Computed values

Vashishta (force field) gives InP (-2.25% uniaxial strain along [001], other dimensions held) an energy relative to the unstrained cell of 4.174 meV/atom and a uniaxial stress, positive in tension of -2.381 GPa.
DFT-PBEsol gives KSn (Cmcm) an electron-phonon coupling constant λ of 0.274 and an electrons' mean free path at 300 K of 7.804 nm.
Experimentally, unstrained CdTe (zincblende, F-43m) has a bulk modulus of 42 GPa. DFT-PBEsol predicts that CdTe (+2.4% uniaxial strain along [110]) has a bulk modulus of 40 GPa.
DFT-r2SCAN gives B₂Mg (P6/mmm) (on the lattice of YB2) a density of states within about 0.2 eV of the Fermi level of 0.249 states/eV per atom, a mean Fermi velocity of 8.065 10⁵ m/s, a Drude plasma energy (mean over directions) of 6.259 eV, a Drude plasma energy (in the basal plane) of 6.425 eV, a Drude plasma energy (along c) of 5.912 eV and a resistivity times mean free path, ρλ (mean over directions) of 11.18 10⁻¹⁶ Ω m².